Calculated properties

- amorphous InGaZnO₄ quenched at 270 K/ps, In atom (bonded to 4 O; to 6 O without the defect; 3.01 Å from the defect) at interstitial H (charge +1; as a hydroxyl; nearest metals Ga at 2.4 Å, Ga at 2.6 Å, In at 2.7 Å, In at 2.8 Å and Ga at 2.9 Å): DFT (r2SCAN) (remark: such values missed their lab check, which had only other elements; a learned potential made the glass) QCC C_Q for In-115 266 MHz, η (EFG) 0.38
- a-InGaZnO (In:Ga:Zn = 4:1:1), In atom (bonded to 6 O at 2.11 to 2.46 Å), defect-free, quenched sample 3: LAK on r²SCAN geometries (remark: such values missed their lab check, which had only other elements; a learned potential made the glass) QCC C_Q for In-115 261 MHz
- amorphous InGaO_x (In/Ga = 3/1), In atom (bonded to 5 O at 2.06 to 2.26 Å), defect-free, quenched sample 4: HSE06 on r²SCAN geometries (remark: such values missed their lab check, which had only other elements; a learned potential made the glass) QCC C_Q for In-115 -201 MHz